DFT results

Calculations on LiCdPO4 [I-4] (+0.8% biaxial strain in the (110) plane) with DFT-PBE yield a calculated energy gap of 3.1 eV. With DFT (r2SCAN), we obtain for Pb4 S1 Se1 Te2 [P2/m] a calculated energy gap of 0.9 eV. Calculations on NbMo [R-3m] with LAK yield a calculated energy gap of 0.0 eV. Calculations on Ba1 Ca1 I1 P1 [Pmm2] with DFT-PBEsol yield a calculated energy gap of 0.5 eV.